Calculated properties

formula	space group	system	method	remark	result
TiSi2	Fddd	B trapped at a vacancy of Si, B next to 3 Si and 3 Ti, including the vacancy's formation, B taken from B2H6 with release of H2, removed Si referred to the pure element	PBEsol on rescaled r2SCAN geometries	not checked against measurements	solution energy (without zero-point energy) 2.25 eV; solution energy (with zero-point energy from r2SCAN) 1.90 eV
W substituting for one Al atom in the top layer of Al/Ru-terminated RuAl(110)	-	-	RPBE on rescaled rev-vdW-DF2 geometries	the same calculation in rev-vdW-DF2 missed its lab check on pure metals	substitution energy (W taken from solid W, Al returned to solid Al) 0.95 eV; segregation energy (from the like site 4.2 Å deep, negative if this site is favored) 0.67 eV
hafnium zirconium oxide (HfZrO₄)	P-1	substitutional Si impurity at the Hf site, alloy with an ordered atomic arrangement	r²SCAN	-	local moment on the Si atom (charge +3, in its PAW sphere) -0.01 μB; local moment on the Si atom (charge -1, in its PAW sphere) 0.35 μB
a-SiO₂ surface, OH coverage 4.1 nm⁻²	-	etch step (*O)2SiF2 + HF(g) + HF(g) → (*O)SiF3 + *OH + HF(g) (HF breaking the Si-O back bond, with a second HF as the proton's relay), starting geometry around one Si atom: Si-F bonds of 1.58 and 1.58 Å, Si-O bonds of 1.59 and 1.61 Å, in a cell of 1.45 nm²	rev-vdW-DF2//r2SCAN+rVV10	r2SCAN+rVV10 missed its lab check on barriers; a better way to the gas may need less; one patch of a glass that a learned potential made; one site of one small amorphous model; the reference surface relaxed to a lower form; the surface is metastable, as it has a lower form	overall barrier (largest rise from any state to a later one, desorption included) 0.87 eV
an isolated pair of neutral Be and O atoms	-	lowest electronic state found, spin-unrestricted	scalar-relativistic r2SCAN	-	expectation value of S² (0.6 Å apart) 0.71; expectation value of S² (0.7 Å apart) 0.56; expectation value of S² (0.8 Å apart) 0.11; expectation value of S² (0.9 Å apart) 0.00; expectation value of S² (1 Å apart) 0.00; expectation value of S² (1.1 Å apart) 0.00
baddeleyite-type HfO₂	-	substitutional F impurity at the O site, 3-fold O site, q = +1, 1e20 cm⁻³ defects, no phonon-carrier scattering, isotropic average	PBEsol (partly with r2SCAN force constants) + T-matrix and Boltzmann transport	the same calculation in r2SCAN missed its lab check on dopants that give free carriers; the defect's scattering is probably a little low; the host's anharmonic force constants fit less well than usual	lattice thermal conductivity at 200 K 20.6 W/(m K); lattice thermal conductivity at 400 K 9.25 W/(m K); lattice thermal conductivity at 600 K 6.19 W/(m K)
hydroxylated α-Al2O3(0001), with 15.3 bridging OH per nm²	-	band of the antisymmetric Si-H stretch of SiH3 bonded to O (2 modes per cell) at the reacting site after the step O-H* + SiH3(NSi2H6) → O-SiH3* + disilazane, 1.4 nm² cell	rev-vdW-DF2	not checked against measurements; the product may have lower forms	infrared intensity (per cell, field normal to the surface) 2.4 km/mol
intermetallic Zr₃Pd₄	R-3	r2SCAN-optimized geometry	r²SCAN	-	ballistic conductance per area (across the (0001) plane) 0.437 ×10¹⁵ S/m²; ballistic conductance per area (across the (10-10) plane) 0.306 ×10¹⁵ S/m²; ballistic conductance per area (across the (11-20) plane) 0.304 ×10¹⁵ S/m²; ballistic conductance per area (across the (10-11) plane) 0.416 ×10¹⁵ S/m²
gaseous Se(NH2)(NEtMe)	-	name: amido(ethylmethylamido)selenium	B2GP-PLYP-D3(BJ)//ωB97X-D3(BJ)	not checked against measurements; the ion is at best metastable	adiabatic ionization energy 7.26 eV; adiabatic electron affinity (the anion is in loosely held pieces) -0.18 eV; anion vertical detachment energy (the anion is in loosely held pieces) 2.05 eV
Mg2TiIr5B2	P4/mbm	r2SCAN structure	r²SCAN	-	product ρλ of resistivity and mean free path (constant mean free path, along a) 29.9 ×10⁻¹⁶ Ω m²; product ρλ of resistivity and mean free path (constant mean free path, along c) 13.9 ×10⁻¹⁶ Ω m²; product ρλ of resistivity and mean free path (constant mean free path, from the conductivity's mean over directions) 21.6 ×10⁻¹⁶ Ω m²
diamond cubic Si	Fd-3m	Mn at a substitutional site, charge-neutral, N↑ − N↓ = 3	HSE06 (partly with r2SCAN force constants) + T-matrix	not checked against measurements; leaves out scattering by the defect's spin or reorientation; rough, as its electronic state depends on the k-points	resonant phonon-scattering frequency 1.8 THz
intermediate in the gas-phase ligand-exchange reaction ReCl₅ + AlH₃ → ReHCl₄ + AlH₂Cl	-	triplet, with both the old and the new bonds, off the path	ωB97X-D3(BJ)	-	Al-Cl distance (bond that the reaction forms) 2.25 Å; Al-Cl Mayer bond order (bond that the reaction forms) 0.73
ZrO₂:Sc,Nb (12.5 and 12.5 cat%, respectively) in the monoclinic P21/c phase	-	unstressed, disorder represented by a single Zr₂₄Sc₄Nb₄O₆₄ quasirandom cell	LDA	not checked against measurements	shortest edge of the pseudocubic cell 5.050 Å; middle edge of the pseudocubic cell 5.152 Å; longest edge of the pseudocubic cell 5.208 Å
H-passivated 4H-SiC(000-1) with one H per top-layer C atom	-	band of the C-H stretch of CH bonded to three Si (12 modes per cell), cell area 1.0 nm²	GGA-PBEsol	not checked against measurements	infrared intensity (per cell, field normal to the surface) 16 km/mol
electron-induced heterolysis CoF(NH₂) → CoF⁺ + NH₂⁻ in the gas phase	-	-	CCSD(T)//ωB97X-D3(BJ)	not checked against measurements	thermochemical threshold energy at 0 K 11.55 eV
nitrogen dangling bond with two N–Si back bonds near the interface between SiO₂ and Si₃N₄	-	within non-crystalline Si₃N₄, 6.6 Å from interface no. 2	HISS	one site in one model; shallow levels aren't counted	stable charge with the Fermi level at the VBM of amorphous Si3N4 1 e; stable charge with the Fermi level at the CBM of amorphous Si3N4 -1 e
step MoI* + H* ⟶ HI* + Mo* on the Mo(321) slab	-	-	harmonic transition-state theory on RPBE//rev-vdW-DF2	no saddle, and the path may rise further	log10 of the forward rate constant in s⁻¹ (200 °C, per site at unit coverages) -13.9; log10 of the forward rate constant in s⁻¹ (300 °C, per site at unit coverages) -9.0; log10 of the forward rate constant in s⁻¹ (400 °C, per site at unit coverages) -5.6
additional F atom in a-W₂N	-	in one simulation cell, at the energetically most favorable site, 2.15, 2.19 and 2.37 Å from neighboring W atoms	r²SCAN	a learned potential made the glass	vibrational frequency of F in the fixed host (lowest of three modes) 240 cm⁻¹; vibrational frequency of F in the fixed host (middle of three modes) 335 cm⁻¹; vibrational frequency of F in the fixed host (highest of three modes) 407 cm⁻¹
gaseous PH(NEtMe)	-	name: (ethylmethylamido)hydridophosphorus	ωB97M-V//ωB97X-D3(BJ)	not checked against measurements	adiabatic ionization energy 6.53 eV
gas-phase reaction CH3CH2SH + Si(NH2)4 → NH3 + Si(NH2)3(SCH2CH3)	-	second reactant: a molecular model of an amino group; surface modeled: silicon nitride	CCSD(T)//ωB97X-D3(BJ)	not checked against measurements	reaction enthalpy at 298 K 8.8 kJ/mol
an isolated pair of neutral Pd and Lu atoms	-	lowest electronic state found, relative to the separate atoms	scalar-relativistic LDA	not checked against measurements	interaction energy (0.8 Å apart) 619.2 eV; interaction energy (0.9 Å apart) 362.0 eV; interaction energy (1 Å apart) 215.5 eV; interaction energy (1.1 Å apart) 130.3 eV; interaction energy (1.2 Å apart) 79.12 eV; interaction energy (1.3 Å apart) 47.49 eV
F⁻-mediated splitting of SiH(SiH₃)₂-GeH₃ (SiGe model cluster) at its Si–Ge bond under aqueous conditions	-	with 3 extra explicit water molecules and 1 M etchant, via a direct route with no adduct, other than the lowest route identified	PBE0-D3(BJ)/SMD//B3LYP-D4	this method missed its lab check; ωB97M-V's barriers for Ge and SiGe are far above those from measured etch rates	Gibbs energy barrier at 25 °C (largest rise from the reactants or any minimum reached first) 103.9 kJ/mol
gaseous AlFCl2	-	-	ωB97M-V//r2SCAN+rVV10	only r2SCAN+rVV10 has a lab check's verdict	dimerisation energy (per dimer, negative if bound) -2.01 eV
P2 on Al-terminated γ-TiAl(110)	-	-	optB88-vdW//rev-vdW-DF2	the same calculation in rev-vdW-DF2 missed its lab check	formation energy (against PH3(g) and H2(g)) -3.10 eV